Formula, Symmetry, System, Theory, Remark, Result
Ru, "P6₃/mmc, #194", Hf on Ru's site at the top of the slip by 1/3[-12-10] on (10-10), RPBE on r2SCAN geometries, not checked against measurements; the reference site may not be converged, "E_seg at the site nearest the fault plane, negative for binding -0.849 eV"
"atomic Cl adsorbed on Cu(100), with half a layer of Cl in fourfold hollows (c(2×2))", -, coverage 0.99 per nm², RPBE, -, shortest Cl-Cu bond length between adsorbate and surface 2.41 angstrom
"H-covered Si0.5Ge0.5(001)-2×1, strained to the lattice of Si (−2.0%)", -, "reaction GeH4(g) + H* → GeH3* + H2(g) (exchange with a surface group; the molecule's Ge atom gives one of its own H atoms to the leaving group, and takes the surface's) at a surface Si atom, 2.36 nm² cell", transition-state theory on r2SCAN+rVV10, not checked against measurements; a lower path may exist; one random arrangement of the alloy, "log₁₀ of the rate of crossing the barrier from the gas, per free site, in s⁻¹, at p = 1 Torr and T = 400 °C -9.2; log₁₀ of the rate of crossing the barrier from the gas, per free site, in s⁻¹, at p = 1 Torr and T = 600 °C -5.9; log₁₀ of the rate of crossing the barrier from the gas, per free site, in s⁻¹, at p = 1 Torr and T = 800 °C -3.8; log₁₀ of the rate of crossing the barrier from the gas, per free site, in s⁻¹, at p = 1 Torr and T = 1000 °C -2.3"
single Ru atom adsorbed on the distorted bare (100) surface of cubic TaN, -, unreacted with the surface, r2SCAN+rVV10, "this method missed its lab check; rests on an intact structure that is metastable against reacting with the surface; the slab's magnetism may be an artefact; a soft, vacancy-free slab, unlike the real crystal", single-atom adsorption strength relative to the gas-phase atom (higher = more strongly bound) 4.48 eV
clean Si(111)-2×2 with adatoms, -, "band of the bend of SiH bonded to three Si (2 modes per cell) at the reacting site after the step GeH4(g) → GeH3* + H* (at an adatom and the nearest rest atom (bare Si and bare Si)), 1.5 nm² cell", PBEsol, "not checked against measurements; the product may have lower forms; rough, from few k-points", "infrared intensity per cell, sum of the two in-plane polarizations 580 km/mol"
interstitial H near Si₃N₄-covered polar faces of GaN, -, "0.0 Å into the amorphous Si3N4 from interface 2, the N face, (000-1), of GaN against Si3N4, bonded to 1 N at charge +1, bonded to 1 N at charge -1, Fermi level at the VBM of GaN, against H2 molecules", HISS, one site in one model; the defect moves or rebonds away from this site; not checked against measurements, E^f (q = +1) -3.17 eV
initially clean monoclinic HfO₂(-111) with 0.8 HCl per nm² adsorbed, -, 1.31 nm² cell, r2SCAN+rVV10, -, valence band maximum of the slab relative to vacuum -6.94 eV; conduction band minimum of the slab relative to vacuum -2.45 eV
Ti-O bond-breaking step in wet etching of TiO₂ (modeled by the TiF₃-OTi(OH)₃ cluster) by liquid water, -, "3 further explicit waters, in pure water, hydrolysis", ωB97M-V/C-PCM//B3LYP-D4, "this method missed its lab check; the metal has fewer neighbors than in many solids, so may react far more easily than its film; the metal may hold too few waters; ωB97M-V's barriers on metals are below measured ones; forms with a further bridge, which can be much lower, were left out", "overall free-energy barrier ΔG‡ (25 °C, largest climb from the reactants or any earlier minimum) 63.9 kJ mol⁻¹; log₁₀(k_TST/s⁻¹) per bond (pure H₂O, 25 °C) 1.6"